- rhombohedral Al₃Ga₂N₅ (R3m, #160): PBEsol atomic volume 10.8 A^3/atom
- hexagonal In₂ZnIr (P6₃/mmc, #194): r2SCAN atomic volume 18.4 A^3/atom
- orthorhombic Ga₂AsSb (Pmm2, #25): LDA atomic volume 24.9 A^3/atom
- monoclinic AgBS₂ (C2/c, #15), biaxial ε∥ = -3%, (001) plane: PET-OMat-S+D3(BJ) (machine-learned potential) atomic volume 18.1 A^3/atom